At the r²SCAN molecular dynamics level, one impact of a neutral 15 eV Ar atom on amorphous SiO2 with 4.1 Si-CH3 per nm² (incident along the normal, aimed at a point 0.1 Å from the highest Si atom, on a line that passes 1.28 Å from H 1.7 Å above the top and 1.40 Å from C 0.8 Å above the top, slab at 0 K, depths below the host's highest atom, negative above it) (remark: the total energy wasn't well conserved; one trajectory, not a mean; a learned potential made the glass) shows a potential energy gained by the system at time 1.3 fs of -0.01 eV, a potential energy gained by the system at time 8.8 fs of 0.06 eV, a potential energy gained by the system at time 16.3 fs of 0.50 eV, a potential energy gained by the system at time 23.8 fs of 1.49 eV, a potential energy gained by the system at time 32.8 fs of 2.96 eV and a potential energy gained by the system at time 44.8 fs of 7.77 eV.
According to r²SCAN molecular dynamics, one impact of a neutral 50 eV Kr atom on Cl-terminated Si(100)-(2×1) (one Cl per dimer atom) (incident along the surface normal, on a trajectory passing 1.91 Å from the Si atom 1.2 Å below the top and 0.14 Å from the Si atom 2.5 Å below the top, substrate at 0 K, depth measured down from the topmost host atom, negative above it) (remark: one trajectory, not a mean) has a potential energy gained by the system at time 796.2 fs of 12.55 eV.